Computed values

## selenium (space group #152), biaxial ε∥ = -0.75%, (0001) plane
PBE+D3 results
E_strain: 0.588 meV/atom
mean in-plane stress (negative in compression): -0.186 GPa

## MnFeB2 (space group #11), biaxial ε∥ = +0.5%, (001) plane
PBEsol results
lattice constant a: 4.043 Å
unit cell dimension b: 2.964 Å
cell length c: 5.315 Å
crystal density: 6.904 g cm⁻³
average nearest-neighbor distance: 1.965 Å
min. B–1NN distance: 1.799 Å

## CoNi4Al5 (space group #123), -1% uniaxial deformation along [100]
PET-MAD-S 1.6 (machine-learned potential) results
atomic volume: 11.6 Å3/atom

## 3C-silicon carbide
GW (G0W0@PBE) results
theoretical energy band gap: 2.13 eV
measured: band gap = 2.39 eV (cubic, 300 K)